First-principles data

Task: estimate the MACE-MPA-0 (machine-learned potential) result for ordered InGa₀.₅Al₀.₅S₃ (space group R3, #146).
Answer: VRH shear modulus G 26.06 GPa, Young's modulus E in the Hill approximation 70.55 GPa, elastic stiffness coefficient c11 127.3 GPa, elastic stiffness coefficient c12 72.38 GPa, elastic stiffness coefficient c13 49.01 GPa and elastic stiffness coefficient c33 128.3 GPa

Task: estimate the PBEsol result for GeScGaSe4 (space group I-4m2) (remark: doubtful: it includes the strain energy of another functional's geometry).
Answer: E_f -0.76 eV/atom

Q: What does LDA give for Al₃As₂P (space group I4̄m2, #119) (under uniaxial strain of +0.75% in the [100] direction) (remark: without LO-TO splitting)?
A: The ω_max(Γ) is 426 cm-1.

Q: What does SevenNet-l3i5 (machine-learned potential) give for Se (space group Pm3̄m, #221)?
A: The VRH shear modulus G is 10.00 GPa, the Young's modulus E in the Hill approximation is 28.74 GPa, the elastic stiffness coefficient c11 is 99.00 GPa, the elastic stiffness coefficient c12 is 66.04 GPa, the elastic stiffness coefficient c44 is 7.06 GPa and the Poisson's ratio from the Hill-averaged bulk and shear moduli is 0.438.
As measured, Se (amorphous) has a Young's modulus of 10.3 GPa (293 K) and a Poisson's ratio of 0.315 (ultrasonic sound velocity). As measured, Se (trigonal, P3121) has a shear modulus of 9.2 GPa (isotropic value for single-crystal data).

Task: estimate the PBEsol result for Al₄Ce (space group I4/mmm, #139) (remark: without LO-TO splitting).
Answer: ω_max(Γ) 406 cm-1

Task: estimate the PBE result for an isolated sheet of O₂PbSn (+0.8% in-plane biaxial strain) (remark: doubtful).
Answer: mh* (harmonic average over directions) 3.729 mₑ

Q: What does PBEsol give for Ga₂InO₆Y (space group R3, #146) (lattice parameters set to ScInGa₂O₆ values)?
A: The static k value is 14.0.

Q: What does PBE give for diamond (C) (under biaxial strain of -1.5% in the (001) plane, other dimensions fixed)?
A: The mh* (harmonic average over directions) is 0.339 mₑ, the strain energy per atom is 9.971 meV per atom and the half-trace of the in-plane stress tensor (compression negative) is -18.77 GPa.
Measurements on unstrained C (diamond, Fd-3m) find a hole mass of 0.75 m_e (300 K, density-of-states).